Simulation summary

We ran rev-vdW-DF2 on the reaction SiH2F* → SiH2* + F* on Si-terminated PtSi(011) (axes b < a < c) (remark: not checked against measurements) and found that its reaction energy with each species adsorbed separately is -0.36 eV.

When the dissociation of Mo((CH3)3CN)2* into Mo((CH3)3CN)* and (CH3)3CN* on Mo(111) is calculated with r2SCAN+rVV10//rev-vdW-DF2 (remark: this method puts whole depositions too far uphill), the reaction energy with each species adsorbed separately is 0.76 eV.

When the reaction W(C2H5)F2* → W(C2H5)F* + F* on W(110) is calculated with r2SCAN+rVV10//rev-vdW-DF2 (remark: this method puts whole depositions too far uphill), the reaction energy with each species adsorbed separately is -0.07 eV.

We ran r2SCAN+rVV10//rev-vdW-DF2 on the Ti(NH2)I* + H* → Ti(NH2)* + HI* step on the (100) surface of TiN with mixed N/Ti termination (remark: this method puts whole depositions too far uphill) and found that its reaction energy with each species adsorbed separately is 2.92 eV.